## Mn5Co3 (space group Cmmm)
r2SCAN results
stiffness coefficient c44: 133 GPa
stiffness coefficient c55: 72.9 GPa
stiffness coefficient c66: 133 GPa

## RbNaReH9 (space group Pnma)
r2SCAN results
mean Rb Bader volume: 27.2 Å³
mean Na Bader volume: 9.8 Å³
mean Re Bader volume: 13.4 Å³
mean H Bader volume: 9.1 Å³

## RbBrF2 (space group P63/mmc)
HSE06 results
theoretical minimum direct energy gap: 4.60 eV
theoretical SOC-corrected band gap: 4.45 eV
theoretical minimum vertical band gap in the presence of SOC: 4.45 eV

## SrCa2Sc6O12 (space group P-3)
r2SCAN results
electric field gradient (EFG) V_zz at strontium nuclei: 21.1 ×10²¹ V/m²
Sr quadrupolar asymmetry parameter η_Q: 0.00
unsigned quadrupole coupling constant (QCC) of Sr: 155 MHz
Sr NQR frequency ν_NQR (highest line): 25.9 MHz
electric field gradient (EFG) V_zz at calcium nuclei: -3.83 ×10²¹ V/m²
Ca quadrupolar asymmetry parameter η_Q: 0.00